Computed values

MgTiN2 (space group Pnma, no. 62) by HSE06+SOC => intrinsic carrier concentration ni at T = 900 K 2e+15 cm⁻³
BaAg2MgV2O8 (space group P-3), holes by r2SCAN+SOC => maximum power factor per unit relaxation time (PF/τ) at 300 K 30 ×10¹⁰ W/(m K² s), maximum power factor per unit relaxation time (PF/τ) at 600 K 34 ×10¹⁰ W/(m K² s), maximum power factor per unit relaxation time (PF/τ) at 900 K 32 ×10¹⁰ W/(m K² s)
CaGeSe2 (space group Pm, no. 6) by r2SCAN+rVV10 and r2SCAN => ⟨ħω_LO⟩ 22 meV
ErSeI (space group Pmmn, no. 59), electrons in the conduction band by HSE06 => Seebeck coefficient α for a doping density of 1e+18/cm³ at 900 K -754 μV K⁻¹, Seebeck coefficient α for a doping density of 1e+19/cm³ at 900 K -556 μV K⁻¹, Seebeck coefficient α for a doping density of 1e+20/cm³ at 900 K -359 μV K⁻¹, Seebeck coefficient α for a doping density of 1e+21/cm³ at 900 K -172 μV K⁻¹